DFT results

Compound; Symmetry; Theory; Remark; Result
Rb2LuGaBr6; R-3; PET-OMAD-S (machine-learned potential); doubtful: the cell is unstable against strain in DFT; "isotropic shear modulus μ (Hill approximation) 6.94 GPa; isotropic Young's modulus in the Voigt–Reuss–Hill (VRH) scheme 18.46 GPa; C11 32.20 GPa; C12 17.19 GPa; C13 12.05 GPa; C33 21.08 GPa"
AlBaCuZn; R3m; SevenNet-0 (machine-learned potential); -; "isotropic shear modulus μ (Hill approximation) 16.21 GPa; isotropic Young's modulus in the Voigt–Reuss–Hill (VRH) scheme 43.05 GPa; C11 75.25 GPa; C12 34.96 GPa; C13 26.04 GPa; C33 57.34 GPa"
Br2I2ORbTa; C2; SevenNet-l3i5+D3(BJ) (machine-learned potential); -; "isotropic shear modulus μ (Hill approximation) 9.99 GPa; isotropic Young's modulus in the Voigt–Reuss–Hill (VRH) scheme 25.33 GPa; largest normal-mode wavenumber at the simulation cell's Brillouin-zone center 488.6 cm^-1; RbTaOBr4–RbTaOI4 mixing energy (C2 endmembers as reference) 1.023 meV per atom; Poisson's ratio (Voigt–Reuss–Hill average) 0.267; longitudinal acoustic velocity (polycrystalline average) 2.424 km/s"
HgGa4As4S; R3m; MACE-MPA-0 (machine-learned potential); -; "isotropic shear modulus μ (Hill approximation) 26.89 GPa; isotropic Young's modulus in the Voigt–Reuss–Hill (VRH) scheme 70.07 GPa; C11 100.3 GPa; C12 39.03 GPa; C13 35.01 GPa; C33 114.8 GPa"
ordered Cu2Si0.5Ge0.5S2Te; Cm; DFT-PBEsol; -; "isotropic shear modulus μ (Hill approximation) 33.03 GPa; isotropic Young's modulus in the Voigt–Reuss–Hill (VRH) scheme 86.74 GPa; largest normal-mode wavenumber at the simulation cell's Brillouin-zone center 498.9 cm^-1; Cu2GeS2Te–Cu2SiS2Te mixing energy (Imm2 endmembers as reference) 0.942 meV per atom; Poisson's ratio (Voigt–Reuss–Hill average) 0.313; longitudinal acoustic velocity (polycrystalline average) 4.870 km/s"
ordered Sr2Zn0.5Cd0.5; Cmmm; PET-MAD-S 1.6 (machine-learned potential); -; "isotropic shear modulus μ (Hill approximation) 12.39 GPa; isotropic Young's modulus in the Voigt–Reuss–Hill (VRH) scheme 30.13 GPa; largest normal-mode wavenumber at the simulation cell's Brillouin-zone center 116.8 cm^-1; Poisson's ratio (Voigt–Reuss–Hill average) 0.216; longitudinal acoustic velocity (polycrystalline average) 3.023 km/s; speed of sound (shear waves, polycrystal) 1.819 km/s"
CoCu6Ni2Pt3; C2/m; SevenNet-0 (machine-learned potential); -; "isotropic shear modulus μ (Hill approximation) 45.64 GPa; isotropic Young's modulus in the Voigt–Reuss–Hill (VRH) scheme 126.9 GPa; largest normal-mode wavenumber at the simulation cell's Brillouin-zone center 269.4 cm^-1; CoPtCu2–NiPtCu2 mixing energy (R-3m endmembers as reference) 7.423 meV per atom; Poisson's ratio (Voigt–Reuss–Hill average) 0.390; longitudinal acoustic velocity (polycrystalline average) 4.541 km/s"
CdCsCuS2; Cmme; DFT-PBEsol; -; "isotropic shear modulus μ (Hill approximation) 9.50 GPa; isotropic Young's modulus in the Voigt–Reuss–Hill (VRH) scheme 25.00 GPa; Poisson's ratio (Voigt–Reuss–Hill average) 0.316; longitudinal acoustic velocity (polycrystalline average) 2.721 km/s; speed of sound (shear waves, polycrystal) 1.412 km/s"
Cd2I6Mn; P-31m; rVV10; -; "isotropic shear modulus μ (Hill approximation) 9.21 GPa; isotropic Young's modulus in the Voigt–Reuss–Hill (VRH) scheme 24.11 GPa; C11 44.00 GPa; C12 18.14 GPa; C13 11.47 GPa; C33 27.03 GPa"
GePd5PtSi2; Amm2; MACE-MPA-0 (machine-learned potential); -; "isotropic shear modulus μ (Hill approximation) 43.58 GPa; isotropic Young's modulus in the Voigt–Reuss–Hill (VRH) scheme 120.5 GPa; Poisson's ratio (Voigt–Reuss–Hill average) 0.383; longitudinal acoustic velocity (polycrystalline average) 4.662 km/s; speed of sound (shear waves, polycrystal) 2.031 km/s; Debye characteristic temperature from elastic data 277.2 K"
AsCaFZn; P4/nmm; DFT-PBEsol; -; "isotropic shear modulus μ (Hill approximation) 33.41 GPa; isotropic Young's modulus in the Voigt–Reuss–Hill (VRH) scheme 85.55 GPa; C11 148.8 GPa; C12 24.33 GPa; C13 38.78 GPa"
AuIrTi4; P4/mmm; MACE-MPA-0 (machine-learned potential); -; "isotropic shear modulus μ (Hill approximation) 67.99 GPa; isotropic Young's modulus in the Voigt–Reuss–Hill (VRH) scheme 179.9 GPa; C11 249.8 GPa; C12 128.2 GPa; C13 139.2 GPa; C33 213.2 GPa"
SrAu4Ag; F-43m; PET-MAD-S 1.6 (machine-learned potential); -; "isotropic shear modulus μ (Hill approximation) 23.77 GPa; isotropic Young's modulus in the Voigt–Reuss–Hill (VRH) scheme 65.83 GPa; C11 117.2 GPa; C12 84.02 GPa; C44 30.24 GPa; Poisson's ratio (Voigt–Reuss–Hill average) 0.385"
Mg2As2S4BrCl; Cm; MACE-MPA-0 (machine-learned potential); -; "isotropic shear modulus μ (Hill approximation) 18.67 GPa; isotropic Young's modulus in the Voigt–Reuss–Hill (VRH) scheme 44.37 GPa; Poisson's ratio (Voigt–Reuss–Hill average) 0.189; longitudinal acoustic velocity (polycrystalline average) 3.881 km/s; speed of sound (shear waves, polycrystal) 2.405 km/s; Debye characteristic temperature from elastic data 278.6 K"
ordered CaIn2Si0.5Ge1.5; Cm; PET-MAD-S 1.6 (machine-learned potential); -; "isotropic shear modulus μ (Hill approximation) 28.77 GPa; isotropic Young's modulus in the Voigt–Reuss–Hill (VRH) scheme 72.37 GPa; largest normal-mode wavenumber at the simulation cell's Brillouin-zone center 283.4 cm^-1; CaIn2Ge2–CaIn2Si2 mixing energy (P-3m1 endmembers as reference) -1.054 meV per atom; Poisson's ratio (Voigt–Reuss–Hill average) 0.258; longitudinal acoustic velocity (polycrystalline average) 4.118 km/s"
AgPd8; I4/mmm; SevenNet-l3i5 (machine-learned potential); -; "isotropic shear modulus μ (Hill approximation) 46.91 GPa; isotropic Young's modulus in the Voigt–Reuss–Hill (VRH) scheme 128.1 GPa; C11 241.6 GPa; C12 92.42 GPa; C13 141.6 GPa; C33 190.2 GPa"